DFT results

Compound & Symmetry & Case & Functional & Remark & Net spin moment of the cell [μB] & Largest spin moment on one atom [μB] \\
\hline
Sn3Ge2SiN8 & Pm & C substituting for N (site 8 of 8), 6.25% C & DFT-PBEsol & - & 0.999 & 0.341 \\
ZnHgSTe & Pmm2 & Sb substitutional on Te (SbTe), 1 in every 8 substituted & DFT-PBEsol & doubtful & 0.248 & 0.035 \\